Simulation summary

r²SCAN predicts that Y4Ru2In5 (P2/m) has an ε_2^inter(0.5 eV) of 108, an ε_2^inter(0.75 eV) of 63, an ε_2^inter(1 eV) of 38, an ε_2^inter(1.25 eV) of 26, an ε_2^inter(1.5 eV) of 22 and an ε_2^inter(2 eV) of 15.
r²SCAN predicts that TiTaNb2 (P4/mmm, No. 123) has a R at λ = 450 nm of 49 %, a R at λ = 550 nm of 48 %, a R at λ = 633 nm of 54 % and a R at λ = 650 nm of 57 %.
r2SCAN+U gives Fe2VO4 (C2/m) a calculated density of 5.00 g/cm^3.
r²SCAN gives ScGa2Al6 (C2/m) an E_form of -0.13 eV per atom.
r²SCAN predicts that Sc2IrGe2 (C2/m) has a mean Sc Bader volume of 11.4 Å³, a mean Ir Bader volume of 24.7 Å³ and a mean Ge Bader volume of 21.5 Å³.
r2SCAN+rVV10 predicts that C20H24BrNO3 (P1, No. 1) has a mean C Bader volume of 9.1 Å³, a mean H Bader volume of 6.8 Å³, a mean O Bader volume of 15.9 Å³, a mean N Bader volume of 16.6 Å³ and a mean Br Bader volume of 37.1 Å³.
r2SCAN+U predicts that K3MgV2F9 (P-3m1, No. 164) has a magnitude of the V quadrupole coupling constant of 0.064 MHz and a frequency of the uppermost V NQR line of 0.014 MHz.
r2SCAN+rVV10 predicts that C14H13IN2O3 (P-1, No. 2) has a m_e* of 14.00 m0.
r²SCAN predicts that TlH2Cl3 (C2/c, No. 15) has a thallium electric field gradient (V_zz) of -6.10 ×10²¹ V/m², an EFG asymmetry (Tl) of 0.26, a hydrogen electric field gradient (V_zz) of 1.39 ×10²¹ V/m², an EFG asymmetry (H) of 0.01, a magnitude of the H quadrupole coupling constant of 0.096 MHz and a frequency of the uppermost H NQR line of 0.073 MHz.
r2SCAN+rVV10 shifted to the HSE06 gap gives ZnInGaSe3S (P1, No. 1) a refractive index extrapolated to infinite wavelength of 2.52, an ε_∞ of 6.36, a refractive index at a wavelength of 589 nm of 2.72, a long-wavelength birefringence of 0.023, a birefringence Δn at 589 nm of 0.040 and a direct-transition absorption onset at α = 1 × 10⁴ cm⁻¹ of 2.46 eV.
r2SCAN+rVV10 predicts that SrLaAuTe2Se (Cmcm, No. 63) has a mean Sr Bader volume of 20.3 Å³, a mean La Bader volume of 22.0 Å³, a mean Au Bader volume of 25.9 Å³, a mean Te Bader volume of 40.5 Å³ and a mean Se Bader volume of 30.3 Å³.
r²SCAN gives Sc3Zr3FeBi2 (P-62m, No. 189) a Fe-site μ_spin magnitude (incl. SOC) of 2.31 μ_B and a total spin magnetic moment with spin-orbit coupling of 3.03 μB per formula unit.
r²SCAN predicts that Sr2PdIn8 (P4/mmm) has an incompressibility of 46 GPa.
r²SCAN predicts that CoIr3 (Pmmm) has a shortest Ir–Ir bond length of 2.61 Å and a nearest-neighbour bond length d(Co–Ir) of 2.65 Å.
r2SCAN+rVV10 gives BaYTe2 (R3m, No. 160) a nearest-neighbour bond length d(Y–Te) of 3.08 Å and a nearest-neighbour bond length d(Ba–Te) of 3.41 Å.
r2SCAN+U gives HgV4Cl8 (C2/m, No. 12) an E_form of -1.45 eV per atom.
r²SCAN predicts that Mg8Pd2Sn (C2/m, No. 12) has an average partial charge on magnesium by Bader partitioning of 1.36 e, an average partial charge on palladium by Bader partitioning of -3.99 e and an average partial charge on tin by Bader partitioning of -2.88 e.
r²SCAN gives ZrFe4Rh (F-43m, No. 216) a partial DOS of Zr 4d states at E_F per eV and Zr atom of 0.66, a partial DOS of Fe 3d states at E_F per eV and Fe atom of 0.63 and a partial DOS of Rh 4d states at E_F per eV and Rh atom of 0.76.
r²SCAN gives CuInTiS3 (Cmcm, No. 63) a solar absorptance of an opaque sample of 58 %, a VLT (10 nm film) of 38 %, a hyperbolic bandwidth of 0.00 eV and a mean ε2 over 800–2500 nm (interband only, no Drude term) of 12.
r²SCAN predicts that Sr2Ga3Al4Sn (P-4m2, No. 115) has a 5s-projected electron count per Sn site in the occupied bands of 1.3, a band center ε_5s − E_F of occupied Sn states of -7.91 eV, a 5p-projected electron count per Sn site in the occupied bands of 2.8 and a band center ε_5p − E_F of occupied Sn states of -3.74 eV.
r2SCAN+rVV10 shifted to the HSE06 gap gives C16H15NO5S (P-1, No. 2) a refractive index at 589 nm at 40° to the c axis of 1.69, a n(589 nm) at 30° from the a axis of 1.83 and a n(589 nm) at 39° from the b axis of 1.93.
r2SCAN+rVV10 predicts that Tl3ScS3 (P21/m) has a scandium electric field gradient (V_zz) of 0.65 ×10²¹ V/m², an EFG asymmetry (Sc) of 0.68, a magnitude of the Sc quadrupole coupling constant of 3.47 MHz and a frequency of the uppermost Sc NQR line of 0.707 MHz.
r²SCAN predicts that Cs2SeF6 (P-3m1, No. 164) has a m_n* parallel to the (001) plane of 1.3 m0 and an electron m* (∥ c) of 5.5 m0.
HSE06 predicts that Ce4AmO9 (Imm2) has a calculated smallest direct band-gap energy E_g,dir of 0.38 eV.